{"formula": "Cr-Fe compound CrFe₃", "sg": "#123", "xc": "PBE", "remark": "doubtful", "density of states within about 0.2 eV of the Fermi level [states/eV per atom]": 1.201, "mean Fermi velocity [10⁵ m/s]": 2.197, "spin polarisation near the Fermi level [%]": -30.34, "largest spin moment on one atom [μB]": 2.317}
{"formula": "RbWN₂F", "sg": "#123", "xc": "PBEsol", "density of states within about 0.2 eV of the Fermi level [states/eV per atom]": 0.317}
{"formula": "rhombohedral Sb", "sg": "R-3m", "xc": "PBEsol", "remark": "doubtful: the k-mesh, or the interpolation on it, may be too coarse", "density of states within about 0.2 eV of the Fermi level [states/eV per atom]": 0.071}
{"formula": "Ru-Rh compound RuRh", "sg": "#156", "case": "at the lattice parameters of RuCo", "xc": "revPBE", "density of states within about 0.2 eV of the Fermi level [states/eV per atom]": 0.880}
{"formula": "Hf₅MoC₄ (hafnium molybdenum carbide)", "sg": "#164", "xc": "r2SCAN", "remark": "doubtful: the k-mesh, or the interpolation on it, may be too coarse", "density of states within about 0.2 eV of the Fermi level [states/eV per atom]": 0.351}
{"formula": "Re-Al compound ReAl", "sg": "#123", "case": "at the lattice parameters of MnAl", "xc": "PBEsol", "density of states within about 0.2 eV of the Fermi level [states/eV per atom]": 0.935, "mean Fermi velocity [10⁵ m/s]": 6.306, "elastic constant C11 [GPa]": 343.5, "elastic constant C12 [GPa]": 404.4, "elastic constant C13 [GPa]": 374.7, "elastic constant C33 [GPa]": 189.3}
{"formula": "Lu-Ag compound LuAg₂", "sg": "#139", "xc": "WC", "density of states within about 0.2 eV of the Fermi level [states/eV per atom]": 0.359, "mean Fermi velocity [10⁵ m/s]": 6.593}
{"formula": "CoNiI₄ (cobalt nickel iodide)", "sg": "#12", "case": "+3% biaxial strain in (100), no Poisson relaxation", "xc": "vdW-DF-C09", "density of states within about 0.2 eV of the Fermi level [states/eV per atom]": 0.945, "spin polarisation near the Fermi level [%]": 24.09, "largest spin moment on one atom [μB]": 1.171}
{"formula": "Zr-Zn compound ZrZn₃", "sg": "#194", "xc": "PBE", "density of states within about 0.2 eV of the Fermi level [states/eV per atom]": 0.431}
{"formula": "AgGa₂S₄ (silver gallium sulfide)", "sg": "#139", "xc": "PBE+D3", "density of states within about 0.2 eV of the Fermi level [states/eV per atom]": 0.603}
{"formula": "Ti-Ta-Ru-Co compound TiTaRuCo₅", "sg": "#25", "case": "-1% (100) biaxial strain", "xc": "r2SCAN", "density of states within about 0.2 eV of the Fermi level [states/eV per atom]": 0.978, "energy relative to the unstrained cell [meV/atom]": 3.148, "mean in-plane stress, positive in tension [GPa]": -4.017}
{"formula": "SnPbSTe", "sg": "#160", "case": "at the lattice parameters of HgPbSTe", "xc": "PBEsol", "density of states within about 0.2 eV of the Fermi level [states/eV per atom]": 0.365, "mean Fermi velocity [10⁵ m/s]": 3.908}